Computed values

CaMgAsCl in R-3m, No. 166 was studied in DD-r²SCANH+SOC, where its calculated band gap equals 3.3 eV.
Within DFT (LDA), NaLiCa2AsP in Pm, No. 6 (remark: doubtful: it includes the strain energy of another functional's geometry) is found to have a formation energy of -0.9 eV per atom.